Q: What does r2SCAN+rVV10 give for CsFe2Se3 (Cmcm)?
A: The mean Bader basin volume V_Bader of Cs is 36.8 Å3, the mean Bader basin volume V_Bader of Fe is 12.8 Å3 and the mean Bader basin volume V_Bader of Se is 34.2 Å3.

Task: estimate the r2SCAN result for PtCuZn2 (Pmmn).
Answer: magnitude of the Zn quadrupole coupling constant 5.71 MHz and highest ν_NQR(Zn) 1.65 MHz

Task: estimate the r2SCAN+rVV10 result for Y8Si3PTe4 (R-3m).
Answer: calculated E_g 0.00 eV

Q: What does r2SCAN+rVV10 give for SnSb3As (Cc)?
A: The m_e* is 0.18 m_e.

Q: What does r2SCAN give for Ca3Rh7Ga2 (R-3m)?
A: The DOS at E_F is 0.37 per eV per atom.

Task: estimate the r2SCAN result for Hf2MoAl (P4/mmm).
Answer: C_abs/V of a small sphere in water (400–700 nm) 9.0 μm²/μm³ and C_abs/V of a small sphere in water (700–1350 nm) 5.9 μm²/μm³

Q: What does r2SCAN+U give for MnGaAlO4 (Cmcm)?
A: The magnetic moment is 0.00 μB/atom.

Task: estimate the r2SCAN result for La2IrPd3Ge4 (P4mm).
Answer: formation enthalpy -0.88 eV per atom

Q: What does r2SCAN+rVV10 shifted to the HSE06 gap give for KSr2YBr8 (P2/m)?
A: The direct absorption onset at α = 1 μm⁻¹ is 5.39 eV, the calculated E_onset − E_g is 0.05 eV, the direct absorption onset at α = 10 μm⁻¹ is 5.68 eV, the direct optical absorption coefficient α at λ = 589 nm is 0.00 per μm and the photovoltaic efficiency limit of a 0.5 μm film from direct optical transitions is 0.0 %.

Task: estimate the r2SCAN+rVV10 result for hexagonal ZnIn2S4 (P63mc).
Answer: mean Bader basin volume V_Bader of Zn 13.4 Å3, mean Bader basin volume V_Bader of In 16.9 Å3 and mean Bader basin volume V_Bader of S 28.0 Å3

Task: estimate the r2SCAN result for LaTeF (P4/nmm).
Answer: electron effective mass in the ab plane 0.36 m_e and electron effective mass along the c axis 1.3 m_e

Task: estimate the r2SCAN result for RhPdAl2 (P4/mmm).
Answer: shear modulus G 72.0 GPa, modulus of elasticity in tension 192 GPa, negative ratio of transverse to axial strain 0.33, volumetric mass density 7.96 g/cm3, inverse volume compressibility 189 GPa and universal anisotropy index A^U 1.9

Task: estimate the r2SCAN result for Sc5Si2Te (I4/mcm).
Answer: atomic volume 20.7 Å³/atom

Task: estimate the r2SCAN + SOC result for TeS2 (R-3m).
Answer: spin-orbit-induced spin splitting in the valence band 0.00 meV, linear spin-splitting coefficient for holes 0.00 eV Å, conduction band spin-splitting energy 0.00 meV and conduction-band spin-splitting constant α 0.00 eV Å

Task: estimate the r2SCAN+rVV10 shifted to the HSE06 gap result for PbBi2Po2S2 (R-3m).
Answer: calculated E_onset − E_g 0.51 eV, direct absorption onset at α = 10 μm⁻¹ 1.52 eV, direct optical absorption coefficient α at λ = 589 nm 47 per μm and photovoltaic efficiency limit of a 0.5 μm film from direct optical transitions 12.0 %

Q: What does HSE06 give for C12H10Cl2N6O8 (P-1)?
A: The calculated E_g is 2.98 eV.